Simulation summary

With r2SCAN, we obtain for SnTi2N (space group P6_3/mmc) a reflectance at 589 nm of 53.80 %, a refractive index at 589 nm of 3.164, an extinction coefficient at 589 nm of 3.171, a refractive index at 193 nm of 1.671 and an extinction coefficient at 193 nm of 2.347. Calculations on In2Al6Sb5As3 (space group P3m1) (-1% biaxial strain in the (0001) plane) with PBEsol yield a reflectance at 589 nm of 39.85 %, a refractive index at 589 nm of 4.377, an extinction coefficient at 589 nm of 0.441, a refractive index at 193 nm of 0.922 and an extinction coefficient at 193 nm of 2.310. Calculations on V2TaC2 (space group Cmc2_1) with PBEsol yield a reflectance at 589 nm of 51.44 %, a refractive index at 589 nm of 3.097, an extinction coefficient at 589 nm of 2.954, a refractive index at 193 nm of 2.159 and an extinction coefficient at 193 nm of 2.302. With r2SCAN, we obtain for LuY4P5 (space group I4/m) ((001) biaxial strain, ε = +1%) a reflectance at 589 nm of 36.33 %, a refractive index at 589 nm of 3.318, an extinction coefficient at 589 nm of 1.483, a refractive index at 193 nm of 1.971 and an extinction coefficient at 193 nm of 2.069.